PBE0-D3(BJ)//ωB97X-D3(BJ) predicts that the gas-phase dissociative electron attachment e⁻ + SnMe(NH2) → Sn(NH2) + CH3⁻ (remark: not checked against measurements) has a thermochemical threshold energy at 0 K of 2.48 eV.